Computed values

amorphous Al2O3 surface bearing 7.2 OH groups per nm², reaction Ru(tmm)(CO)3 → Ru(tmm)(CO)2* + CO (Ru(tmm)(CO)3 = tricarbonyl(trimethylenemethane)ruthenium) at a full inhibitor layer of (dimethylamino)trimethylsilane (bound by SiMe3(NMe2) + H* → SiC3H9* + C2H7N; 2.7 per nm²), less one molecule per cell,, cell footprint 1.11 nm², gas pressure set to 10 Pa by transition-state theory on r2SCAN+rVV10 (remark: not checked against measurements; one patch of a glass that a learned potential made; the slab has a lower form; with estimated vibrations) -> Arrhenius activation energy of the reaction from the adsorbed state (250 °C) 1.69 eV, log10 of the prefactor of the reaction from the adsorbed state in s⁻¹ (250 °C) 13.0, log10 of the rate constant of the reaction from the adsorbed state in s⁻¹ (250 °C) -3.3, log10 of the reverse rate constant in s⁻¹ (250 °C) 11.6, log10 of the reaction probability per collision (250 °C) -14.8
amorphous SiO2 surface bearing 4.1 OH groups per nm², reaction [C2H3O2]* + MoOF4 → F* + [C2H3O2]MoOF3 at a full inhibitor layer of acetic acid (bound by AcOH + OH* → C2H3O2* + H2O; 3.4 per nm²), less one molecule per cell,, cell footprint 1.45 nm², gas pressure set to 10 Pa by transition-state theory on ωB97M-V//r2SCAN+rVV10 (remark: not checked against measurements; from a constrained structure, not a true saddle; one patch of a glass that a learned potential made; the slab has a lower form; with estimated vibrations) -> Arrhenius activation energy of the reaction from the adsorbed state (400 °C) 0.66 eV, log10 of the rate constant of the reaction from the adsorbed state in s⁻¹ (400 °C) 8.3, log10 of the reverse rate constant in s⁻¹ (400 °C) 8.6, log10 of the reaction probability per collision (400 °C) -1.8
amorphous Si3N4 with 4.3 NH2 and 4.3 NH per nm², reaction N-H* + TiCl4 → N-TiCl3* + HCl at a full inhibitor layer of acetic acid (bound by AcOH + NH2* → C2H3O2* + NH3; 4.3 per nm²), less one molecule per cell,, 1.16 nm² cell, gas at 10 Pa by transition-state theory on optB88-vdW//r2SCAN+rVV10 (remark: not checked against measurements; its edge-sharing tetrahedra may be unusually reactive; one patch of a glass that a learned potential made; the slab has a lower form; with estimated vibrations) -> Arrhenius activation energy of the reaction from the adsorbed state (250 °C) 1.26 eV, log10 of the rate constant of the reaction from the adsorbed state in s⁻¹ (250 °C) 0.9, log10 of the reverse rate constant in s⁻¹ (250 °C) 10.2, log10 of the reaction probability per collision (250 °C) -2.7
pristine Cu(111), reaction CF3C2H4SH → C3H4F3S* + H* (by S-H scission), cell footprint 0.88 nm², gas pressure set to 10 Pa by transition-state theory on optB88-vdW//r2SCAN+rVV10 (remark: r2SCAN+rVV10 missed its lab check on sticking probabilities) -> Arrhenius activation energy of the reaction from the adsorbed state (250 °C) 0.41 eV, log10 of the rate constant of the reaction from the adsorbed state in s⁻¹ (250 °C) 9.0, log10 of the reverse rate constant in s⁻¹ (250 °C) 4.1, log10 of the reaction probability per collision (250 °C) -1.4
pristine TiN(100), reaction MoO2Cl2 → MoO2Cl* + Cl* at a full inhibitor layer of benzotriazole (bound by benzotriazole → C6H4N3* + ½ H2; 5.0 per nm²), cell footprint 1.78 nm², gas pressure set to 10 Pa by transition-state theory on optB88-vdW//r2SCAN+rVV10 (remark: not checked against measurements; its electronic state is in doubt; with estimated vibrations) -> Arrhenius activation energy of the reaction from the adsorbed state (400 °C) 2.93 eV, log10 of the rate constant of the reaction from the adsorbed state in s⁻¹ (400 °C) -11.4, log10 of the reverse rate constant in s⁻¹ (400 °C) -0.4, log10 of the forward rate per site in s⁻¹, ignoring the reverse reaction (400 °C) -20.6
pristine Ru(0001), reaction Hf(NMe2)4 → C8H23HfN4* + H* (by C-H scission; Hf(NMe2)4 = tetrakis(dimethylamido)hafnium) at a full inhibitor layer of 1-hexyne (bound by BuCCH → C6H9* + ½ H2; 6.3 per nm²), cell footprint 1.57 nm², gas pressure set to 10 Pa by transition-state theory on rev-vdW-DF2//r2SCAN+rVV10 (remark: not checked against measurements; a surface atom is drawn up, over an unknown barrier; from a constrained structure, not a true saddle; with estimated vibrations) -> Arrhenius activation energy of the reaction from the adsorbed state (250 °C) 6.48 eV, log10 of the rate constant of the reaction from the adsorbed state in s⁻¹ (250 °C) -53.8, log10 of the reaction probability per collision (250 °C) -68.8
bare W(110), reaction LaCp3 → C15H14La* + H* (by C-H scission; LaCp3 = tris(cyclopentadienyl)lanthanum), 1.13 nm² cell, gas at 10 Pa by transition-state theory on rev-vdW-DF2//r2SCAN+rVV10 (remark: this method missed its lab check on sticking probabilities; crowded by its periodic images; the adsorbed molecule has a nearly broken bond) -> Arrhenius activation energy of the reaction from the adsorbed state (250 °C) 0.06 eV, log10 of the rate constant of the reaction from the adsorbed state in s⁻¹ (250 °C) 12.4
amorphous HfO2 surface bearing 6.7 OH groups per nm², reaction Ru(tmm)(CO)3 → Ru(tmm)(CO)2* + CO (Ru(tmm)(CO)3 = tricarbonyl(trimethylenemethane)ruthenium) at a full inhibitor layer of aniline (bound by aniline + OH* → C6H6N* + H2O; 4.2 per nm²), less one molecule per cell,, cell footprint 1.19 nm², gas pressure set to 10 Pa by transition-state theory on ωB97M-V//r2SCAN+rVV10 (remark: not checked against measurements; from a constrained structure, not a true saddle; one patch of a glass that a learned potential made; with estimated vibrations) -> Arrhenius activation energy of the reaction from the adsorbed state (250 °C) 2.13 eV, log10 of the rate constant of the reaction from the adsorbed state in s⁻¹ (250 °C) -7.3, log10 of the reaction probability per collision (250 °C) -19.3